1. Al₄CoRu₃ (P4/mmm), Ga_Co, substituted fraction x = 1/4: DFT (PBEsol) energy of substitution 0.68 eV
2. PtYP (P-6m2), Sc_Y, substituted fraction x = 1/12: rMS-RPBEl energy of substitution 0.59 eV
3. Ba2IrO4 (I4/mmm), Se substituting for O (next to 1 Ir), 1 in 20: optB86b-vdW (remark: doubtful: it includes the strain energy of another functional's geometry) energy of substitution 3.18 eV
4. NiPt₈La₃ (R-3m), Zr_La (20-fold site), substituted fraction x = 1/12: DFT (r2SCAN) energy of substitution 2.01 eV
5. Al₃Ga₃Nb₂ (P-4m2), W_Nb, substituted fraction x = 1/8: hybrid DFT (HSE06) (remark: doubtful: it includes the strain energy of another functional's geometry) energy of substitution 1.70 eV
6. ScY₃O₆ (R-3), P_O (site 2 of 2), substituted fraction x = 1/24: DFT (r2SCAN) energy of substitution 6.98 eV
7. Al₂Ga₂P₃Sb (Pm), Hg_Ga (next to 3 P and 1 Sb), substituted fraction x = 1/8: DFT (PBEsol) energy of substitution 1.30 eV
8. AlNb₂Ta (P4/mmm), Mo_Ta, substituted fraction x = 1/8: DFT (PBEsol) energy of substitution 0.06 eV
9. Al₃GaB₂As₆ (P3m1), Te_As (site 6 of 6), substituted fraction x = 1/18: hybrid DFT (HSE06) (remark: doubtful: it includes the strain energy of another functional's geometry) energy of substitution 1.90 eV
10. Al₇Rh₂Ru₅ (P2/m), Cu_Rh, substituted fraction x = 1/4: MACE-MPA-0 (machine-learned potential) energy of substitution 1.31 eV
11. NiPt₃Ti₄Ge₄ (Amm2), P_Ge (next to 4 Pt), substituted fraction x = 1/8: r2SCAN+SOC energy of substitution 0.39 eV
12. AlGaCu₂Sc₄ (R-3m), Zn_Al, substituted fraction x = 1/4: hybrid DFT (HSE06) energy of substitution 0.32 eV
13. Cd₆S₅Se (P1), As_S (site 2 of 3), substituted fraction x = 1/15: r2SCAN+rVV10 energy of substitution 2.59 eV
14. Ga₇P₃As₄ (Imm2), Be_Ga (site 4 of 7), substituted fraction x = 1/14: mBEEF (remark: doubtful: it includes the strain energy of another functional's geometry) energy of substitution 0.91 eV
15. In₃B₃P₅As (P3m1), Ge_In (site 2 of 3), substituted fraction x = 1/9: DFT (LDA) (remark: doubtful: it includes the strain energy of another functional's geometry) energy of substitution 0.05 eV
16. Pb2AlTaO6 (R-3), Ge substituting for Al, 1 in 4: vdW-DF-cx (remark: doubtful: it includes the strain energy of another functional's geometry) energy of substitution 5.67 eV
17. CuNiRu₂ (P4/mmm), Li_Cu, substituted fraction x = 1/9: DFT (r2SCAN) energy of substitution -0.08 eV
18. SnGe2Si5 (Pmm2), C substituting for Ge (site 2 of 2), 1 in 8: DFT (r2SCAN) energy of substitution 1.78 eV
19. scheelite-type ZrSiO₄, Zn_Si, substituted fraction x = 1/8: N12 (remark: doubtful: it includes the strain energy of another functional's geometry) energy of substitution 8.20 eV
20. NbMo3Al2C2 (P3m1), Sn substituting for Al (next to 6 Al, 3 Mo and 3 Nb), 1 in 8: vdW-DF (remark: doubtful: it includes the strain energy of another functional's geometry) energy of substitution 1.22 eV
21. SnZnCu₂Se₃Te (Cm), Mg_Zn, substituted fraction x = 1/4: DFT (PBEsol) energy of substitution -0.92 eV
22. TaNbNi2Al4 (Cm), W substituting for Ta, 1 in 4: DFT (r2SCAN) energy of substitution 0.37 eV
23. Hf2SnSSe5 (Cm), P substituting for Se (site 3 of 3), 1 in 30: rVV10 energy of substitution 1.79 eV
24. Cu₃AgLa₂ (Fmmm), Pd_Ag, substituted fraction x = 1/6: AM05 (remark: doubtful: it includes the strain energy of another functional's geometry) energy of substitution -1.14 eV
25. Pt3Al (P4/mbm), Sc substituting for Al, 1 in 8: vdW-DF-C09 (remark: doubtful: it includes the strain energy of another functional's geometry) energy of substitution -1.49 eV
26. Mg₂GeSiN₄ (Pmn2₁), In_Si, substituted fraction x = 1/4: BEEF-vdW energy of substitution 5.09 eV
27. Mo₂WSe₂Te₄ (P-6m2), P_Te (site 2 of 2), substituted fraction x = 1/16: PET-OMat-S (machine-learned potential) (remark: doubtful: it includes the strain energy of another functional's geometry) energy of substitution 0.28 eV
28. δ-SrSiO₃, Lu_Sr (site 3 of 3), substituted fraction x = 1/6: mBEEF (remark: doubtful: it includes the strain energy of another functional's geometry) energy of substitution 2.06 eV
29. AlNiCoFe (F-43m), Ir_Co, substituted fraction x = 1/8: hybrid DFT (HSE06) (remark: doubtful: it includes the strain energy of another functional's geometry) energy of substitution -0.39 eV
30. alpha-PbO2-type GeO₂, Be_Ge, substituted fraction x = 1/16: DFT (PBEsol) energy of substitution 2.71 eV
31. ZnAg₂I₄ (Pmn2₁), Hg_Zn, substituted fraction x = 1/4: PBEsol+D3(BJ) (remark: doubtful: it includes the strain energy of another functional's geometry) energy of substitution 0.81 eV
32. MgI2 (P3m1), Te substituting for I (site 3 of 6), 1 in 24: rVV10 energy of substitution 2.39 eV